Task: estimate the rev-vdW-DF2 result for the reaction CH2C(C)C(CH3)CO* + O* → CHC(C)C(CH3)CO* + OH* on Ru(10-15) (remark: this method missed its lab check; the barrier may be far too high, as the path may not begin at the reactant's lowest pose).
Answer: activation barrier from reactants adsorbed at infinite separation 1.95 eV

Task: estimate the r2SCAN+rVV10//rev-vdW-DF2 result for the conversion of adsorbed CHCCCHCCHO and adsorbed oxygen into adsorbed CHCCCHCCO and adsorbed OH on Ir(100) (remark: the same calculation in rev-vdW-DF2 missed its lab check; close to its periodic image, so may depend on the cell's size).
Answer: activation barrier from reactants adsorbed at infinite separation 1.85 eV

Q: What does RPBE//rev-vdW-DF2 give for the reaction Ni(tmeda)(CH3)Cl* + H* → Ni(tmeda)Cl* + CH4* on Al-terminated NiAl(100) (tmeda: tetramethylethylenediamine) (remark: a bond is so stretched that an adsorbate may be little more than its pieces)?
A: The activation barrier from reactants adsorbed at infinite separation is 1.52 eV.

Task: estimate the r2SCAN+rVV10//rev-vdW-DF2 result for the reaction HI* + O* -> OH* + I* on molybdenum/silicon-terminated tetragonal MoSi2(110) (remark: the same calculation in rev-vdW-DF2 missed its lab check; the top lies below the separated reactants or products).
Answer: activation barrier from reactants adsorbed at infinite separation -0.04 eV

Task: estimate the r2SCAN+rVV10//rev-vdW-DF2 result for Rh(acac)2* + H* → Rh(acac)* + Hacac* on Rh(100) (Hacac: acetylacetone (enol), acac: acetylacetonate) (remark: the same calculation in rev-vdW-DF2 missed its lab check; the saddle is only one stage's, and another may be higher; DFT didn't follow the whole path).
Answer: activation barrier from reactants adsorbed at infinite separation 1.28 eV